First-principles data

Compound	Case	Functional	Remark	Result
bare α-Al2O3(1-102)	ordered monolayer of the alcohol C12H26O (R-OH → RO* + H*, R = dodecyl, H* on a surface anion)	optB88-vdW on rev-vdW-DF2 geometries	this kind of calculation missed its lab check	surface coverage giving the lowest energy per molecule, out of 2.74 and 4.11 4.11 molecules/nm²
pristine (111) facet of Ag	ordered monolayer of the carboxylic acid C3H6O2 (R-COOH → RCOO* + ½ H2, R = ethyl)	optB88-vdW on rev-vdW-DF2 geometries	this kind of calculation missed its lab check	SAM packing density with the lowest energy per adsorbate (3.97 vs 4.63 vs 5.56) 5.56 molecules/nm²
bare tetragonal SrTiO3(001), TiO2-ended	ordered monolayer of the phosphonic acid C8H19O3P (R-PO(OH)2 → RPO3H* + H*, R = octyl, H* on a surface anion)	rev-vdW-DF2	this kind of calculation missed its lab check; at one density or more, a proton has passed between the heads, so the equation gives their average form	SAM packing density with the lowest energy per adsorbate (2.2 vs 3.3 vs 4.95) 3.30 molecules/nm²
pristine (111) facet of Al	ordered monolayer of the phosphonic acid C8H19O3P (R-PO(OH)2 → RPO3H* + ½ H2, R = octyl)	optB88-vdW on rev-vdW-DF2 geometries	this kind of calculation missed its lab check	SAM packing density with the lowest energy per adsorbate (3.63 vs 4.15 vs 4.84) 3.63 molecules/nm²
pristine (111) facet of Ni	ordered monolayer of the phosphonic acid C12H24F3O3P (R-PO(OH)2 → RPO3H* + ½ H2, R = 12,12,12-trifluorododecyl)	r²SCAN+rVV10 on rev-vdW-DF2 geometries	this kind of calculation missed its lab check	SAM packing density with the lowest energy per adsorbate (3.21 vs 3.85 vs 4.81) 3.21 molecules/nm²
clean wz-ZnO(10-10) surface	ordered monolayer of the amine C8H19N (R-NH2 → RNH2*, R = octyl)	r²SCAN+rVV10 on rev-vdW-DF2 geometries	this kind of calculation missed its lab check	SAM packing density with the lowest energy per adsorbate (2.98 vs 3.98 vs 4.47) 2.98 molecules/nm²
bare WC(0001), ending in W	ordered monolayer of the phosphonic acid C10H6F17O3P (R-PO(OH)2 → RPO3H* + ½ H2, R = 1H,1H,2H,2H-perfluorodecyl)	BEEF-vdW on rev-vdW-DF2 geometries	this kind of calculation missed its lab check	SAM packing density with the lowest energy per adsorbate (2.28 vs 2.73 vs 3.42) 3.42 molecules/nm²
pristine (111) facet of Rh	ordered monolayer of the phosphonic acid C4H11O3P (R-PO(OH)2 → RPO3* + H2, R = butyl)	r²SCAN+rVV10 on rev-vdW-DF2 geometries	this kind of calculation missed its lab check	SAM packing density with the lowest energy per adsorbate (3.22 vs 4.02 vs 4.6) 3.22 molecules/nm²
uncoated RuAl(110) substrate	ordered monolayer of the carboxylic acid C5H10O2 (R-COOH → RCOO* + ½ H2, R = butyl)	r²SCAN+rVV10 on rev-vdW-DF2 geometries	this kind of calculation missed its lab check; r2SCAN+rVV10's magnetism here may be an artefact	SAM packing density with the lowest energy per adsorbate (3.19 vs 3.99 vs 5.32) 3.19 molecules/nm²
unmodified ZrO2(001) in the monoclinic phase	ordered monolayer of the carboxylic acid C19H38O2 (R-COOH → RCOO* + H*, R = octadecyl, H* on a surface anion)	optB88-vdW on rev-vdW-DF2 geometries	this kind of calculation missed its lab check; at one density or more, includes a rearrangement of the surface	surface coverage giving the lowest energy per molecule, out of 2.48 and 3.73 3.73 molecules/nm²
pristine (111) facet of Au	ordered monolayer of the thiol C11H22S (R-SH → RS* + ½ H2, R = undec-10-enyl)	BEEF-vdW on rev-vdW-DF2 geometries	this kind of calculation missed its lab check; without the metal adatoms that real thiolates bind; without the herringbone reconstruction	SAM packing density with the lowest energy per adsorbate (3.92 vs 4.58 vs 5.49) 4.58 molecules/nm²
bare GaN(10-10)	ordered monolayer of the carboxylic acid C13H10O2 (R-COOH → RCOO* + H*, R = biphenyl-4-yl, H* on a surface anion)	r²SCAN+rVV10 on rev-vdW-DF2 geometries	this kind of calculation missed its lab check	SAM packing density with the lowest energy per adsorbate (2.43 vs 3.04 vs 4.06) 3.04 molecules/nm²
pristine (100) facet of Cu	ordered monolayer of the alkyne C8H6 (R-C≡CH → RCC* + ½ H2, R = phenyl)	r²SCAN+rVV10 on rev-vdW-DF2 geometries	this kind of calculation missed its lab check	SAM packing density with the lowest energy per adsorbate (3.94 vs 4.51 vs 5.26) 3.94 molecules/nm²
uncoated rutile-phase TiO2(110)	ordered monolayer of the amine C4H11N (R-NH2 → RNH2*, R = butyl)	r²SCAN+rVV10 on rev-vdW-DF2 geometries	this kind of calculation missed its lab check; sensitive to the slab's thickness; at one density or more, not every molecule is bonded to the surface	SAM packing density with the lowest energy per adsorbate (2.61 vs 3.49 vs 5.23) 2.61 molecules/nm²